First-principles data

Compound	System	Method	Remark	Result
elementary step SiH2I2* → SiHI2* + H* on the Si termination of C54-TiSi2(111) at 8.8 nm⁻² Si precoverage	slab area 1.36 × 10⁻¹⁴ cm² per cell	rev-vdW-DF2	not checked against measurements	reaction energy with each species adsorbed separately -0.64 eV
MnCl2(10-14)	reaction Mn(HCOO)* + Cl* + HCOOH(g) → Mn(HCOO)2* + HCl(g) at a top Mn atom (originally bonded to 5 Cl), 1.58 nm² cell	RPBE//r2SCAN+rVV10	not checked against measurements	ligand-uptake reaction energy 0.46 eV